First-principles data

PBEsol run on Mn2Ag2AsS6 (space group C2/m, no. 12), (100)-layered antiferromagnetic order finished: net magnetization = 0.00 μB/atom
HISS run on AgAuIn4 (space group Amm2, no. 38) (remark: doubtful: it includes the strain energy of another functional's geometry) finished: energy relative to the ordered P-6m2 structure = -2.029 meV per atom
TM run on Nb2Si3C5 (space group I-4m2, no. 119), (001) biaxial strain, ε = -2.4% finished: D(E) averaged from about 0.2 eV below to about 0.2 eV above E_F = 0.266 states/eV per atom
SevenNet-l3i5 (machine-learned potential) run on PtNi2In4 (space group R-3m, no. 166) (remark: without LO-TO splitting) finished: highest optical phonon frequency at Γ = 179 cm^-1
r2SCAN run on Na4ZnP2 (space group R-3m, no. 166) finished: cell volume per atom = 24.6 Å3/atom
r2SCAN run on TiNi2Si3 (space group R3m), at 3 GPa finished: cell volume per atom = 13.4 Å3/atom
PBEsol run on delafossite YCuO2 (space group R-3m), +3% biaxial strain in the (0001) plane, other dimensions held (remark: doubtful) finished: electron effective mass m* = 0.75 m_e
HSE06+D3(BJ) run on V2MoS8 (space group Cmm2, no. 35), pressure: 1.5 GPa finished: computed band-gap energy = 0.00 eV
r²SCAN+SOC run on HfZr4In (space group Cmmm, no. 65) finished: cell volume per atom = 22.6 Å3/atom
HSE06+D3(BJ) run on Bi4Sb2Se9 (space group Cm, no. 8) finished: computed minimum direct energy gap = 0.637 eV
PET-OMat-S (machine-learned potential) run on Sc4Pt2PdCu (space group R-3m, no. 166) finished: G_Hill = 38.98 GPa, isotropic Young's modulus in the Voigt–Reuss–Hill (VRH) scheme = 105.2 GPa, single-crystal elastic constant C11 = 178.2 GPa, single-crystal elastic constant C12 = 90.54 GPa, single-crystal elastic constant C13 = 80.59 GPa, single-crystal elastic constant C33 = 188.2 GPa
SCAN+rVV10 run on SrCaSn2O6 (space group P4/mmm) (remark: doubtful) finished: orientationally averaged effective hole mass (harmonic average) = 1.024 m_e